PET-MAD-S 1.6 (machine-learned potential) gives LiAsSe2 in C2/m, No. 12 (remark: without LO-TO splitting) a highest zone-center phonon of 281 cm⁻¹.

SevenNet-l3i5+D3(BJ) (machine-learned potential) gives Hf3Zr2S10 in C2/m, No. 12 (remark: without LO-TO splitting) a highest zone-center phonon of 344 cm⁻¹.